First-principles data

## GaAl$_{3}$P$_{2}$As$_{2}$ in No. 160
PBEsol+D3 results
calculated bandgap energy: 1.3 eV

## CsKLi$_{2}$ZrSe$_{4}$ in No. 3
PBEsol results
calculated bandgap energy: 2.4 eV

## MgCd$_{2}$WO$_{6}$ in No. 146, on the lattice of MgZn2WO6
HSE06 results
calculated bandgap energy: 4.1 eV

## MgHg$_{3}$O$_{4}$ in No. 63
rev-vdW-DF2 results
calculated bandgap energy: 0.5 eV

## Zr$_{4}$SnC$_{2}$Se in No. 187
HSE06 results
calculated bandgap energy: 0.0 eV

## InGa$_{2}$AlSb$_{2}$As$_{2}$ in No. 8
PBEsol results
remark: doubtful: the gap is so narrow that the bands may be crossed or inverted
calculated bandgap energy: 0.1 eV

## InGa$_{3}$NP$_{2}$As in No. 25, +3% biaxial strain in the (001) plane
HSE06 results
calculated bandgap energy: 0.7 eV

## α-O in C2/m, at 3 GPa
Hartree-Fock results
calculated bandgap energy: 15.3 eV

## Ba$_{2}$RuRhGe$_{2}$ in No. 115, +1% uniaxial strain along [100], other dimensions held
HSE06 results
calculated bandgap energy: 0.0 eV

## MoRh in No. 123
optB88-vdW results
calculated bandgap energy: 0.0 eV
observed: MoRh (phase not stated): band gap = 0 eV (a metal, no gap)

## Hf$_{2}$CS MAX phase
OFR2 results
calculated bandgap energy: 0.0 eV

## SrO2 in Cmcm, +1.5% uniaxial strain along [001]
r2SCAN+D3(BJ) results
calculated bandgap energy: 3.0 eV

## RhGeO$_{4}$ in No. 65, +2% uniaxial strain along [010], other dimensions held
HSE06 results
calculated bandgap energy: 0.0 eV

## TiNbPd$_{4}$ in No. 47
LDA results
calculated bandgap energy: 0.0 eV

## Ba$_{7}$SrSi$_{16}$ in No. 6
HSE06 results
calculated bandgap energy: 1.3 eV

## Al$_{5}$P$_{4}$As in No. 82, at 0.5 GPa
RS-DDH results
calculated bandgap energy: 2.2 eV

## NaCuHgSnSe$_{4}$ in No. 82, +2.4% biaxial strain in the (110) plane, other dimensions held
SCAN0 results
calculated bandgap energy: 1.3 eV

## Ga$_{5}$BSb$_{6}$ in No. 25
r2SCAN results
calculated bandgap energy: 0.3 eV

## FeScF6 in R-3, on the lattice of FeAuF6
GW (G₀W₀@HSE06) results
calculated bandgap energy: 8.8 eV

## YAsTe in No. 129
HSE06 results
calculated bandgap energy: 0.0 eV

## Ga2SiTe in I-42d
DD-RSH-CAM results
calculated bandgap energy: 1.4 eV

## TaNbN2 in Cmc21
HSE06 results
calculated bandgap energy: 0.0 eV

## monoclinic InTaO$_{4}$, -0.5% uniaxial strain along [010]
PBEsol results
calculated bandgap energy: 3.6 eV

## ZnIn$_{2}$SiO$_{6}$ in No. 146
HSE06 results
calculated bandgap energy: 3.7 eV

## HfNbO4 in I-4m2, no. 119, at 12 gigapascals
r2SCAN results
calculated bandgap energy: 0.0 eV

## MgSe in No. 136, at 1.5 GPa
r2SCAN0 results
calculated bandgap energy: 4.8 eV
observed: MgSe (zinc blende, F-43m) at ambient pressure: band gap = 4.05 eV (300 K)

## SnSi$_{3}$ in No. 59, -3% uniaxial strain along [010]
LDA results
calculated bandgap energy: 0.2 eV

## Ca$_{6}$Ge$_{2}$O in No. 225
HSE06 results
calculated bandgap energy: 0.8 eV

## MgHgTe$_{2}$ in No. 31
BLYP results
calculated bandgap energy: 0.2 eV

## CsK$_{2}$I$_{3}$ in No. 164
HSE06 results
calculated bandgap energy: 4.8 eV

## Y$_{2}$PdAg in No. 225
r2SCAN+rVV10 results
calculated bandgap energy: 0.0 eV

## InGaSSe in No. 160
r2SCAN+D3(BJ) results
calculated bandgap energy: 1.1 eV